SiH$_{2}$I$_{2}$ adsorbed on amorphous Al$_{2}$O$_{3}$ with 7.2 F per nm², undissociated, 0.90 molecules/nm²; rev-vdW-DF2//r²SCAN+rVV10 (remark: not checked against measurements; one small patch, and a learned potential made the glass; the surface is metastable, as it has a lower form); adsorption energy (negative if bound) -0.75 eV